- clean AlN(10-10), gain peak (mostly the scissor of NH2 bonded to Al and N) in the infrared difference spectrum (after less before, reacting groups only, field normal to the surface, 20 cm-1 line width) of the step N2H4(g) → N2H3* + H* (at two bonded surface atoms (bare Al and bare N)), 1.2 nm² cell: r²SCAN+rVV10 (remark: the product may have lower forms) harmonic wavenumber 1631 cm-1
- H-terminated Si(100)-(2×1) (one H per dimer atom), band of the antisymmetric C-H stretch of CH2 bonded to C and N (one mode per cell) at the reacting site after the step Si-H* + Hf(NEtMe)4 → Si-Hf(NEtMe)3* + HNEtMe, 1.2 nm² cell: PBEsol (remark: the product may have lower forms) harmonic wavenumber 2865 cm-1
- indium gallium zinc oxide in No. 10, N-vacancy pair (N_O–Vac_In), Ga and Zn ordered in rows, charge +4, C1 symmetry, local vibrational mode: the 4th highest of 5: r2SCAN (remark: its lab check passed, but had no case like this; the structure may be metastable in r2SCAN) harmonic wavenumber 776 cm-1, harmonic wavenumber (¹⁵N in place of ¹⁴N at the defect's N) 756 cm-1
- amorphous SiO2 surface with 4.1 OH groups per nm², gain peak (mostly the O-H stretch of hydrogen-bonded OH bonded to Si; the lower in wavenumber of 2 such) in the infrared difference spectrum (after less before, reacting groups only, field normal to the surface, 20 cm-1 line width) of the step O-H* + Hf(NEtMe)4 → O-Hf(NEtMe)3* + HNEtMe, 1.5 nm² cell: r²SCAN+rVV10 (remark: such values missed their lab check in r2SCAN+rVV10; one small patch, and a learned potential made the glass; the product may have lower forms) harmonic wavenumber 2432 cm-1
- alpha-Al2O3 in R-3c, C on Al's site next to interstitial O, charge -1, C1 symmetry, local vibrational mode: the 3rd highest of 3: RPBE at r²SCAN's lattice (remark: its lab check passed, but had no case like this) harmonic wavenumber 916 cm-1
- wurtzite gallium mononitride, Sc-H pair (Sc_Ga–H_i), charge +1, Cs symmetry, local vibrational mode: the highest of 5, mainly a stretch of N-H: HSE06 at r²SCAN's lattice harmonic wavenumber 3372 cm-1
- zinc-blende SiGe in F-43m, interstitial H, an ordered alloy, charge -1, C3v symmetry, local vibrational mode: the highest of 3, mainly a stretch of Si-H: r2SCAN (remark: rough, as the stretch pulls hard on its neighbours) harmonic wavenumber 1434 cm-1, harmonic wavenumber (64-site cell, one k-point) 1511 cm-1, harmonic wavenumber (D in place of the defect's H) 1025 cm-1
- gaseous CrO2⁻, quartet, anion of: chromium dioxide: ωB97X-D3(BJ) harmonic wavenumber (mode 1 of 3 in ascending order) 232 cm-1, harmonic wavenumber (mode 2 of 3 in ascending order) 905 cm-1, harmonic wavenumber (mode 3 of 3 in ascending order) 958 cm-1
- diamond(111) with 1 ML of H (one on each surface C atom), band of the Mo-Cl stretch of Cl bonded to Mo (mixed with the skeletal bend at Mo bonded to C, Cl and two O; one mode per cell) at the reacting site after the step C-H* + MoO2Cl2 → C-MoO2Cl* + HCl, 0.9 nm² cell: rev-vdW-DF2 (remark: the product may have lower forms) harmonic wavenumber 407 cm-1
- 4H-carborundum, N-S pair (N_C–S_C), 4H polytype, charge +1, Cs symmetry, local vibrational mode: the highest of 2, in a phonon gap: HSE06 at r²SCAN's lattice (remark: its lab check passed, but had no case like this) harmonic wavenumber (96-site cell, one k-point) 706 cm-1
- otherwise H-covered Ge(110), gain peak (mostly the antisymmetric C-H stretch of CH3 bonded to Si) in the infrared difference spectrum (after less before, reacting groups only, field normal to the surface, 20 cm-1 line width) of the step SiH3CH3(g) → SiH2CH3* + H* (at two bonded surface atoms (bare Ge and bare Ge)), 1.4 nm² cell: r²SCAN+rVV10 (remark: the product may have lower forms) harmonic wavenumber 3102 cm-1
- monoclinic hafnium dioxide in No. 14, Y-H pair (Y_Hf–H_i), charge 0, C1 symmetry, local vibrational mode: the highest of 2, mainly a stretch of O-H: r2SCAN harmonic wavenumber 3521 cm-1, harmonic wavenumber (D in place of the defect's H) 2559 cm-1, harmonic wavenumber (¹⁸O in place of ¹⁶O at an O 0.98 Å from the defect's H) 3510 cm-1